Au2InAl3 (P-4m2) was studied in HSE06 hybrid DFT, where its density of states within about 0.4 eV of the Fermi energy equals 0.253 states/eV per atom. Within optPBE-vdW, selenium substituting for sulfur in rhodium bismuth sulfide (RhBiS2) (R-3m) (1/14 substitution) is found to have a density of states within about 0.4 eV of the Fermi energy of 0.292 states/eV per atom. Ca substituting for Ni in LaNiO3 (R-3c) (1 in 8) was studied in DFT (PBEsol), where its density of states within about 0.4 eV of the Fermi energy equals 0.359 states/eV per atom, its total spin magnetic moment of the cell equals 0.000 μ_B and its largest atomic spin magnetic moment equals 0.000 μ_B. Within DFT (PBEsol), a neutral Ba vacancy (site 2 of 2) in BaPdTe (P-6m2) (36-atom cell) is found to have a density of states within about 0.4 eV of the Fermi energy of 0.194 states/eV per atom. A neutral vacant molybdenum site (site 1 of 4) in Zr4Mo4CN7 (Pm) (32-atom host supercell) was studied in HSE06 hybrid DFT, where its density of states within about 0.4 eV of the Fermi energy equals 0.203 states/eV per atom. Within vdW-DF-C09, Pb2CdTe3 (Immm) is found to have a density of states within about 0.4 eV of the Fermi energy of 0.202 states/eV per atom. niobium tungsten sulfide (NbWS4) (P2/m) was studied in r2SCAN+D3(BJ), where its density of states within about 0.4 eV of the Fermi energy equals 0.450 states/eV per atom and its formation energy referenced to the R-3m phases of NbS2 and WS2 equals 3.433 meV/atom. Within r2SCAN meta-GGA, a neutral Y vacancy (site 2 of 2) in Y3GeTe2 (Immm) (30-atom cell) is found to have a density of states within about 0.4 eV of the Fermi energy of 0.218 states/eV per atom.